Computed values

At the GGA-PBEsol level, a neutral selenium antisite on the chromium site (Se_Cr) in CrAsSe [Pca2_1, orthorhombic] (24-atom cell) shows a mean outward shift of the defect site's first shell of neighbours of 0.178 Å and a largest shift of a host atom of 0.242 Å.
According to r²SCAN, a neutral vacant strontium site (Va_Sr) (site 3 of 3) in ordered Ba0.5Sr1.5Zn [C2/m, monoclinic] (36-atom cell) has a mean outward shift of the defect site's first shell of neighbours of -0.025 Å and a largest shift of a host atom of 0.254 Å.
At the r²SCAN level, a neutral vacant tellurium site (Va_Te) (site 4 of 5) in Cd7S2Te5 [R3m, rhombohedral] (42-atom cell) shows a mean outward shift of the defect site's first shell of neighbours of -0.473 Å and a largest shift of a host atom of 0.945 Å.
According to r²SCAN, a neutral As vacancy (site 2 of 2) in Y8As4PSe3 [R-3m] (32-atom cell) has a mean outward shift of the defect site's first shell of neighbours of 0.013 Å and a largest shift of a host atom of 0.038 Å.
At the r²SCAN level, a neutral silver antisite on the silicon site (Ag_Si) (site 1 of 3) in La2Ni3AgSi4 [P-4m2, tetragonal] (30-atom cell) shows a mean outward shift of the defect site's first shell of neighbours of 0.192 Å and a largest shift of a host atom of 0.201 Å.
At the r²SCAN level, a neutral Al vacancy in Ca3Mg2Al [Cmmm] (36-atom cell) shows a mean outward shift of the defect site's first shell of neighbours of 0.008 Å and a largest shift of a host atom of 0.155 Å.
At the r²SCAN level, a neutral vacant gold site (Va_Au) in Au3Ag [P6_3/mmc, hexagonal] (24-atom cell) shows a mean outward shift of the defect site's first shell of neighbours of -0.043 Å and a largest shift of a host atom of 0.093 Å.
At the r²SCAN level, a neutral vacant gallium site (Va_Ga) in Ir2ZnGa [Fm-3m, cubic] (32-atom cell) shows a mean outward shift of the defect site's first shell of neighbours of 0.002 Å and a largest shift of a host atom of 0.062 Å.